Within r2SCAN, with independent particles, SrOsO3 (space group Pnma) is found to have a k (film, λ = 193 nm) of 0.80, a n (film, λ = 193 nm) of 2.28 and a thickness for OD 3 at 193 nm of 130 nm.
Ba3Ta6Si4O26 (space group P-62m) was studied in r2SCAN with the gap of HSE06, with independent particles, where its k (film, λ = 193 nm) equals 0.84 and its n (film, λ = 193 nm) equals 2.34.
Cs2GeSbS4I (space group P21, no. 4) was studied in r2SCAN+rVV10 with the gap of HSE06, with independent particles, where its k (film, λ = 193 nm) equals 1.36 and its n (film, λ = 193 nm) equals 2.21.
Within r2SCAN+rVV10, with independent particles, Hg5SeS4 (space group P3m1, no. 156) is found to have a k (film, λ = 193 nm) of 1.40, a n (film, λ = 193 nm) of 2.61 and a thickness for OD 3 at 193 nm of 73 nm.
W2RhIr (space group Pmm2, no. 25) was studied in r2SCAN, with independent particles, where its k (film, λ = 193 nm) equals 2.89, its n (film, λ = 193 nm) equals 1.45 and its thickness for OD 3 at 193 nm equals 37 nm.
ReOsB4 (space group Pmma, no. 51) was studied in r2SCAN, with independent particles, where its k (film, λ = 193 nm) equals 2.30, its n (film, λ = 193 nm) equals 2.34 and its thickness for OD 3 at 193 nm equals 45 nm.
Within r2SCAN, with independent particles, Nb3CN (space group Fddd, no. 70) is found to have a k (film, λ = 193 nm) of 2.03 and a n (film, λ = 193 nm) of 1.99.
Within r2SCAN+rVV10 with the gap of HSE06, with independent particles, Sb3AsO6 (space group P21, no. 4) is found to have a k (film, λ = 193 nm) of 1.27 and a n (film, λ = 193 nm) of 2.26.
Within r2SCAN with the gap of HSE06, with independent particles, GeClF (space group Pnma, no. 62) is found to have a k (film, λ = 193 nm) of 1.12 and a n (film, λ = 193 nm) of 2.05.
Within r2SCAN with the gap of HSE06, with independent particles, Nd2Ti2O7 (space group P21) is found to have a k (film, λ = 193 nm) of 1.25 and a n (film, λ = 193 nm) of 2.33.
Within r2SCAN+rVV10, with independent particles, HgTaSe2 (space group P-6m2, no. 187) is found to have a k (film, λ = 193 nm) of 2.10, a n (film, λ = 193 nm) of 1.88 and a thickness for OD 3 at 193 nm of 51 nm.
Within r2SCAN, with independent particles, BiPtO (space group P4/nmm, no. 129) is found to have a k (film, λ = 193 nm) of 1.78, a n (film, λ = 193 nm) of 1.55 and a thickness for OD 3 at 193 nm of 61 nm.
Cu3Au-type MnNi3 was studied in r2SCAN, with independent particles, where its k (film, λ = 193 nm) equals 1.92 and its n (film, λ = 193 nm) equals 0.98.
Within r2SCAN with the gap of HSE06, with independent particles, Pd6Ga2S9 (space group F222) is found to have a k (film, λ = 193 nm) of 1.48 and a n (film, λ = 193 nm) of 1.97.
Within r2SCAN with the gap of HSE06, with independent particles, zinc tantalate (ZnTa2O6) (space group Pbcn, no. 60) is found to have a k (film, λ = 193 nm) of 1.24 and a n (film, λ = 193 nm) of 3.00.
Within r2SCAN, with independent particles, BaOs2Si2 (space group Pnma) is found to have a k (film, λ = 193 nm) of 1.61, a n (film, λ = 193 nm) of 1.72 and a thickness for OD 3 at 193 nm of 67 nm.
InSb3O6 (space group Ia-3) was studied in r2SCAN+rVV10 with the gap of HSE06, with independent particles, where its k (film, λ = 193 nm) equals 0.92 and its n (film, λ = 193 nm) equals 2.22.
Gd8Sc8W7TeO48 (space group P1, no. 1) was studied in r2SCAN with the gap of HSE06, with independent particles, where its k (film, λ = 193 nm) equals 1.12 and its n (film, λ = 193 nm) equals 2.18.
FeGa2N3 (space group I-4m2) was studied in r2SCAN with the gap of HSE06, with independent particles, where its k (film, λ = 193 nm) equals 1.25 and its n (film, λ = 193 nm) equals 2.07.
Within r2SCAN with the gap of HSE06, with independent particles, Ga2Al4S9 (space group Cc) is found to have a k (film, λ = 193 nm) of 1.22 and a n (film, λ = 193 nm) of 2.98.
Y2Ir3Ge5 (space group Ibam, no. 72) was studied in r2SCAN, with independent particles, where its k (film, λ = 193 nm) equals 2.28, its n (film, λ = 193 nm) equals 2.23 and its thickness for OD 3 at 193 nm equals 46 nm.
HgTiSe2 (space group P-3m1, no. 164) was studied in r2SCAN+rVV10, with independent particles, where its k (film, λ = 193 nm) equals 1.45, its n (film, λ = 193 nm) equals 1.05 and its thickness for OD 3 at 193 nm equals 78 nm.
Within r2SCAN with the gap of HSE06, with independent particles, GaAl3N4 (space group Cm) is found to have a k (film, λ = 193 nm) of 0.22 and a n (film, λ = 193 nm) of 2.58.
Within r2SCAN, with independent particles, LiIr2SnGe2 (space group P63/mmc, no. 194) is found to have a k (film, λ = 193 nm) of 2.41, a n (film, λ = 193 nm) of 2.06 and a thickness for OD 3 at 193 nm of 44 nm.
Within r2SCAN with the gap of HSE06, with independent particles, Ca5MgZn8O2N8 (space group R-3m, no. 166) is found to have a k (film, λ = 193 nm) of 1.29 and a n (film, λ = 193 nm) of 2.21.
Within r2SCAN with the gap of HSE06, with independent particles, thallium monochloride (TlCl) (space group Cmmm, no. 65) is found to have a k (film, λ = 193 nm) of 1.55 and a n (film, λ = 193 nm) of 2.20.
Within r2SCAN, with independent particles, LaCo2Ga (space group Pmma) is found to have a k (film, λ = 193 nm) of 1.84, a n (film, λ = 193 nm) of 1.15 and a thickness for OD 3 at 193 nm of 61 nm.
Hf3Bi (space group P42/n, no. 86) was studied in r2SCAN, with independent particles, where its k (film, λ = 193 nm) equals 2.29, its n (film, λ = 193 nm) equals 2.01 and its thickness for OD 3 at 193 nm equals 46 nm.
Fe5TiO9 (space group Cc) was studied in r2SCAN with the gap of HSE06, with independent particles, where its k (film, λ = 193 nm) equals 1.33 and its n (film, λ = 193 nm) equals 2.02.
Ca2Al3 (space group Fdd2, no. 43) was studied in r2SCAN, with independent particles, where its k (film, λ = 193 nm) equals 1.84 and its n (film, λ = 193 nm) equals 0.81.
Within r2SCAN, with independent particles, YIrGe (space group Pnma, no. 62) is found to have a k (film, λ = 193 nm) of 1.99, a n (film, λ = 193 nm) of 2.04 and a thickness for OD 3 at 193 nm of 53 nm.
Within r2SCAN, with independent particles, Cu2SnS4 (space group R-3m, no. 166) is found to have a k (film, λ = 193 nm) of 1.79 and a n (film, λ = 193 nm) of 2.14.